Task: estimate the PBEsol ΔSCF on r2SCAN+rVV10 geometries result for a Cl atom (bonded to Cl, and to O and Hf of the surface) of intact adsorbed Cl2 on bare monoclinic HfO2(001) (coverage 0.95 per nm²) (remark: not checked against measurements; the surface is metastable, as it has a lower form; partly dissociated, with a bond stretched by over 18%; at best metastable, as a reacted form is lower; a bond of the surface opens; less sure, as electrons probably drifted into a level that the hole pulls down).
Answer: chemical shift ΔEb of the chlorine 2p3/2 binding energy relative to chlorine bonded to chlorine in Cl₂ vapour -1.44 eV

Q: What does PBEsol ΔSCF on r2SCAN+rVV10 geometries give for a Cl atom (bonded to Hf, and to Si of the surface; Cl-Hf 2.69 Å, Cl-surface Si 2.26 Å) of intact adsorbed HfCp2Cl2 on dehydrated amorphous SiO₂ with strained, exposed Si sites and 1.4 free OH/nm² (areal coverage of 0.69 per square nanometer) (remark: not checked against measurements; one small patch, and a learned potential made the glass; the surface is metastable, as it has a lower form)?
A: The core-level Cl 2p3/2 binding-energy shift (relative to Cl bonded to Hf in gaseous HfCp2Cl2) is 1.33 eV.